C₁₂H₈BrClN₂O₄ [P1̄] by r²SCAN+rVV10 -> n(C 2p) per atom summed over filled states 2.6, mean energy of the filled carbon 2p states measured from the valence band edge -4.63 eV, n(H 1s) per atom summed over filled states 0.6, mean energy of the filled hydrogen 1s states measured from the valence band edge -5.67 eV, n(O 2p) per atom summed over filled states 4.5, mean energy of the filled oxygen 2p states measured from the valence band edge -3.35 eV